DFT results

Q: What does scalar-relativistic LDA give for the S + Ge system (two neutral atoms in free space) (lowest-energy electronic solution found, vs. two non-interacting atoms) (remark: not checked against measurements)?
A: The interaction energy (0.2 Å apart) is 9628.8 eV, the interaction energy (0.25 Å apart) is 5976.6 eV, the interaction energy (0.3 Å apart) is 3856.3 eV, the interaction energy (0.35 Å apart) is 2603.1 eV, the interaction energy (0.4 Å apart) is 1835.0 eV and the interaction energy (0.45 Å apart) is 1342.9 eV.

Q: What does scalar-relativistic MP2 give for an isolated Li⁰–Li⁰ atom pair (lowest-energy electronic solution found, vs. two non-interacting atoms) (remark: not checked against measurements)?
A: The interaction energy (0.25 Å apart) is 203.7 eV, the interaction energy (0.3 Å apart) is 148.2 eV, the interaction energy (0.35 Å apart) is 110.1 eV, the interaction energy (0.4 Å apart) is 82.89 eV, the interaction energy (0.45 Å apart) is 62.99 eV and the interaction energy (0.5 Å apart) is 48.31 eV.

Q: What does scalar-relativistic PBE0 give for the Be + Cu system (two neutral atoms in free space) (lowest-energy electronic solution found, vs. two non-interacting atoms) (remark: not checked against measurements)?
A: The interaction energy (0.35 Å apart) is 655.2 eV, the interaction energy (0.4 Å apart) is 468.4 eV, the interaction energy (0.45 Å apart) is 344.7 eV, the interaction energy (0.5 Å apart) is 257.2 eV, the interaction energy (0.6 Å apart) is 144.7 eV and the interaction energy (0.7 Å apart) is 82.28 eV.

Q: What does scalar-relativistic CCSD(T) give for the He + Al system (two neutral atoms in free space) (lowest-energy electronic solution found, vs. two non-interacting atoms) (remark: not checked against measurements)?
A: The interaction energy (2 Å apart) is 0.489 eV, the interaction energy (2.2 Å apart) is 0.288 eV, the interaction energy (2.4 Å apart) is 0.162 eV, the interaction energy (2.6 Å apart) is 0.086 eV and the interaction energy (2.8 Å apart) is 0.042 eV.

Q: What does scalar-relativistic r²SCAN give for the Ge + Os system (two neutral atoms in free space) (lowest-energy electronic solution found, vs. two non-interacting atoms) (remark: not checked against measurements; lacks spin-orbit coupling, which matters here)?
A: The interaction energy (1 Å apart) is 180.9 eV, the interaction energy (1.1 Å apart) is 113.0 eV, the interaction energy (1.2 Å apart) is 70.88 eV, the interaction energy (1.3 Å apart) is 44.36 eV, the interaction energy (1.4 Å apart) is 26.72 eV and the interaction energy (1.5 Å apart) is 15.12 eV.

Q: What does scalar-relativistic r²SCAN give for an isolated pair of neutral B and O atoms (lowest electronic state found, relative to the separate atoms) (remark: not checked against measurements)?
A: The interaction energy (0.25 Å apart) is 628.1 eV, the interaction energy (0.3 Å apart) is 421.8 eV, the interaction energy (0.35 Å apart) is 298.7 eV, the interaction energy (0.4 Å apart) is 221.3 eV, the interaction energy (0.45 Å apart) is 168.3 eV and the interaction energy (0.5 Å apart) is 126.8 eV.

Task: estimate the scalar-relativistic Hartree-Fock result for an isolated pair of neutral Xe and La atoms (lowest electronic state found, relative to the separate atoms) (remark: not checked against measurements).
Answer: interaction energy (2.4 Å apart) 4.896 eV, interaction energy (2.6 Å apart) 2.715 eV, interaction energy (2.8 Å apart) 1.507 eV, interaction energy (3 Å apart) 0.856 eV, interaction energy (3.25 Å apart) 0.451 eV and interaction energy (3.5 Å apart) 0.264 eV

Q: What does scalar-relativistic ωB97M-V give for an isolated pair of neutral Cu and Ga atoms (lowest electronic state found, relative to the separate atoms) (remark: not checked against measurements)?
A: The interaction energy (2 Å apart) is -1.389 eV.

Task: estimate the scalar-relativistic MP2 result for the Ne + Ni system (two neutral atoms in free space) (lowest-energy electronic solution found, vs. two non-interacting atoms) (remark: not checked against measurements).
Answer: interaction energy (0.45 Å apart) 745.7 eV, interaction energy (0.5 Å apart) 536.8 eV, interaction energy (0.6 Å apart) 297.6 eV, interaction energy (0.7 Å apart) 177.0 eV, interaction energy (0.8 Å apart) 109.4 eV and interaction energy (0.9 Å apart) 67.47 eV

Task: estimate the scalar-relativistic CCSD(T) result for the Zn + Se system (two neutral atoms in free space) (lowest-energy electronic solution found, vs. two non-interacting atoms) (remark: not checked against measurements).
Answer: interaction energy (1.4 Å apart) 15.30 eV, interaction energy (1.5 Å apart) 9.052 eV, interaction energy (1.6 Å apart) 4.982 eV, interaction energy (1.8 Å apart) 0.731 eV, interaction energy (2 Å apart) -0.760 eV and interaction energy (2.2 Å apart) -1.015 eV

Task: estimate the scalar-relativistic MP2 result for the Pd + Cs system (two neutral atoms in free space) (lowest-energy electronic solution found, vs. two non-interacting atoms) (remark: not checked against measurements).
Answer: interaction energy (1.2 Å apart) 111.3 eV, interaction energy (1.3 Å apart) 70.21 eV, interaction energy (1.4 Å apart) 44.24 eV, interaction energy (1.5 Å apart) 27.58 eV, interaction energy (1.6 Å apart) 16.78 eV and interaction energy (1.8 Å apart) 5.243 eV

Q: What does scalar-relativistic LDA give for the Cd + I system (two neutral atoms in free space) (lowest-energy electronic solution found, vs. two non-interacting atoms) (remark: not checked against measurements)?
A: The interaction energy (1.4 Å apart) is 49.56 eV, the interaction energy (1.5 Å apart) is 32.41 eV, the interaction energy (1.6 Å apart) is 21.04 eV, the interaction energy (1.8 Å apart) is 8.195 eV, the interaction energy (2 Å apart) is 2.291 eV and the interaction energy (2.2 Å apart) is -0.336 eV.

Q: What does scalar-relativistic r²SCAN give for the Rb + Cd system (two neutral atoms in free space) (lowest-energy electronic solution found, vs. two non-interacting atoms) (remark: not checked against measurements)?
A: The interaction energy (3.5 Å apart) is -0.069 eV.

Task: estimate the scalar-relativistic ωB97M-V result for an isolated pair of neutral Rh and Lu atoms (lowest electronic state found, relative to the separate atoms) (remark: not checked against measurements).
Answer: interaction energy (0.35 Å apart) 10621.8 eV, interaction energy (0.4 Å apart) 7252.7 eV, interaction energy (0.45 Å apart) 5054.4 eV, interaction energy (0.5 Å apart) 3539.0 eV, interaction energy (0.6 Å apart) 1862.2 eV and interaction energy (0.7 Å apart) 1052.3 eV

Task: estimate the scalar-relativistic CCSD(T) result for an isolated pair of neutral Mg and Ga atoms (lowest electronic state found, relative to the separate atoms) (remark: not checked against measurements).
Answer: interaction energy (1.1 Å apart) 39.85 eV, interaction energy (1.2 Å apart) 27.34 eV, interaction energy (1.3 Å apart) 19.32 eV, interaction energy (1.4 Å apart) 13.92 eV, interaction energy (1.5 Å apart) 10.14 eV and interaction energy (1.6 Å apart) 7.414 eV

Task: estimate the scalar-relativistic PBE0 result for the B + Mn system (two neutral atoms in free space) (lowest-energy electronic solution found, vs. two non-interacting atoms) (remark: not checked against measurements).
Answer: interaction energy (0.1 Å apart) 9058.1 eV, interaction energy (0.125 Å apart) 6341.3 eV, interaction energy (0.15 Å apart) 4652.7 eV, interaction energy (0.2 Å apart) 2703.4 eV, interaction energy (0.25 Å apart) 1674.2 eV and interaction energy (0.3 Å apart) 1093.4 eV

Task: estimate the scalar-relativistic ωB97M-V result for an isolated pair of neutral K and Ga atoms (lowest electronic state found, relative to the separate atoms) (remark: not checked against measurements).
Answer: interaction energy (0.5 Å apart) 1124.9 eV, interaction energy (0.6 Å apart) 601.7 eV, interaction energy (0.7 Å apart) 349.1 eV, interaction energy (0.8 Å apart) 218.3 eV, interaction energy (0.9 Å apart) 143.5 eV and interaction energy (1 Å apart) 96.39 eV

Task: estimate the scalar-relativistic LDA result for an isolated pair of neutral P and S atoms (lowest electronic state found, relative to the separate atoms) (remark: not checked against measurements).
Answer: interaction energy (0.9 Å apart) 98.05 eV, interaction energy (1 Å apart) 64.44 eV, interaction energy (1.1 Å apart) 39.99 eV, interaction energy (1.2 Å apart) 22.80 eV, interaction energy (1.3 Å apart) 11.30 eV and interaction energy (1.4 Å apart) 3.893 eV

Q: What does scalar-relativistic MP2 give for the Ni + Nb system (two neutral atoms in free space) (lowest-energy electronic solution found, vs. two non-interacting atoms) (remark: not checked against measurements; less sure, as one determinant describes the pair poorly; far from CCSD(T), as second order isn't enough)?
A: The interaction energy (2 Å apart) is -5.203 eV.

Q: What does scalar-relativistic PBE0 give for the He + Li system (two neutral atoms in free space) (lowest-energy electronic solution found, vs. two non-interacting atoms) (remark: not checked against measurements)?
A: The interaction energy (1.2 Å apart) is 1.417 eV, the interaction energy (1.3 Å apart) is 0.966 eV, the interaction energy (1.4 Å apart) is 0.691 eV, the interaction energy (1.5 Å apart) is 0.522 eV, the interaction energy (1.6 Å apart) is 0.416 eV and the interaction energy (1.8 Å apart) is 0.298 eV.

Q: What does scalar-relativistic PBE0 give for an isolated pair of neutral Hf atoms (lowest electronic state found, relative to the separate atoms) (remark: not checked against measurements; lacks spin-orbit coupling, which matters here)?
A: The interaction energy (1.8 Å apart) is 3.597 eV, the interaction energy (2 Å apart) is -0.286 eV and the interaction energy (2.2 Å apart) is -1.892 eV.

Task: estimate the scalar-relativistic ωB97M-V result for the Kr + Bi system (two neutral atoms in free space) (lowest-energy electronic solution found, vs. two non-interacting atoms) (remark: not checked against measurements; lacks spin-orbit coupling, which matters here).
Answer: interaction energy (1.1 Å apart) 185.7 eV, interaction energy (1.2 Å apart) 125.9 eV, interaction energy (1.3 Å apart) 86.90 eV, interaction energy (1.4 Å apart) 60.61 eV, interaction energy (1.5 Å apart) 42.53 eV and interaction energy (1.6 Å apart) 29.95 eV

Task: estimate the scalar-relativistic Hartree-Fock result for the Na + Nb system (two neutral atoms in free space) (lowest-energy electronic solution found, vs. two non-interacting atoms) (remark: not checked against measurements).
Answer: interaction energy (1.1 Å apart) 60.09 eV, interaction energy (1.2 Å apart) 40.74 eV, interaction energy (1.3 Å apart) 27.58 eV, interaction energy (1.4 Å apart) 18.79 eV, interaction energy (1.5 Å apart) 12.99 eV and interaction energy (1.6 Å apart) 9.176 eV

Task: estimate the scalar-relativistic ωB97M-V result for the Ar + Xe system (two neutral atoms in free space) (lowest-energy electronic solution found, vs. two non-interacting atoms) (remark: the same calculation in r2SCAN missed its lab check on noble gases' repulsion below 80 eV).
Answer: interaction energy (0.25 Å apart) 10015.9 eV, interaction energy (0.3 Å apart) 6598.4 eV, interaction energy (0.35 Å apart) 4452.5 eV, interaction energy (0.4 Å apart) 3132.5 eV, interaction energy (0.45 Å apart) 2286.4 eV and interaction energy (0.5 Å apart) 1721.4 eV

Task: estimate the scalar-relativistic r²SCAN result for an isolated pair of neutral C and Ba atoms (lowest electronic state found, relative to the separate atoms) (remark: not checked against measurements).
Answer: interaction energy (0.15 Å apart) 10861.6 eV, interaction energy (0.2 Å apart) 6250.5 eV, interaction energy (0.25 Å apart) 3861.5 eV, interaction energy (0.3 Å apart) 2544.2 eV, interaction energy (0.35 Å apart) 1771.2 eV and interaction energy (0.4 Å apart) 1279.1 eV

Q: What does scalar-relativistic PBE0 give for the Ag + La system (two neutral atoms in free space) (lowest-energy electronic solution found, vs. two non-interacting atoms) (remark: not checked against measurements)?
A: The interaction energy (0.8 Å apart) is 707.1 eV, the interaction energy (0.9 Å apart) is 440.1 eV, the interaction energy (1 Å apart) is 272.4 eV, the interaction energy (1.1 Å apart) is 169.9 eV, the interaction energy (1.2 Å apart) is 107.6 eV and the interaction energy (1.3 Å apart) is 69.20 eV.

Task: estimate the scalar-relativistic r²SCAN result for the Ca + Cs system (two neutral atoms in free space) (lowest-energy electronic solution found, vs. two non-interacting atoms) (remark: not checked against measurements).
Answer: interaction energy (2 Å apart) 7.985 eV, interaction energy (2.2 Å apart) 4.537 eV, interaction energy (2.4 Å apart) 2.678 eV, interaction energy (2.6 Å apart) 1.649 eV, interaction energy (2.8 Å apart) 1.035 eV and interaction energy (3 Å apart) 0.635 eV

Q: What does scalar-relativistic PBE0 give for the K + Pd system (two neutral atoms in free space) (lowest-energy electronic solution found, vs. two non-interacting atoms) (remark: not checked against measurements)?
A: The interaction energy (2 Å apart) is 0.108 eV and the interaction energy (2.2 Å apart) is -0.654 eV.

Task: estimate the scalar-relativistic LDA result for an isolated Os⁰–Os⁰ atom pair (lowest-energy electronic solution found, vs. two non-interacting atoms) (remark: not checked against measurements).
Answer: interaction energy (1 Å apart) 286.8 eV

Task: estimate the scalar-relativistic LDA result for an isolated pair of neutral La and Lu atoms (lowest electronic state found, relative to the separate atoms) (remark: not checked against measurements).
Answer: interaction energy (2.6 Å apart) -2.342 eV

Task: estimate the scalar-relativistic r²SCAN result for the Al + As system (two neutral atoms in free space) (lowest-energy electronic solution found, vs. two non-interacting atoms) (remark: not checked against measurements).
Answer: interaction energy (1.8 Å apart) 0.299 eV, interaction energy (2 Å apart) -1.502 eV and interaction energy (2.2 Å apart) -2.183 eV

Q: What does scalar-relativistic Hartree-Fock give for an isolated pair of neutral F and Ir atoms (lowest electronic state found, relative to the separate atoms) (remark: not checked against measurements; lacks spin-orbit coupling, which matters here)?
A: The interaction energy (1.4 Å apart) is 5.303 eV, the interaction energy (1.5 Å apart) is 1.915 eV and the interaction energy (1.6 Å apart) is 0.106 eV.